Task: estimate the PBEsol ΔSCF on r2SCAN+rVV10 geometries result for a surface O atom (bonded to Si, and to Hf of the adsorbate; 0.3 Å below the adsorbate-free surface's top heavy atom) beside the adsorbed product of the step O-HfCl3* + N2H4 → O-HfCl2(NHNH2)* + HCl (earlier: HfCl4 binds at O-H and loses Cl as HCl) on SiO<sub>2</sub>(101) (α-cristobalite, single SiOH: 4.9 nm⁻²) (coverage 0.61 per nm²) (remark: its lab check passed, but had no case like this; the product may have lower forms).
Answer: binding energy E<sub>b</sub> of the oxygen 1s level with respect to the vacuum level of the surface without adsorbates (calibrated to one measured line) 536.98 eV and O 1s relative binding energy (substrate line set to zero) -0.96 eV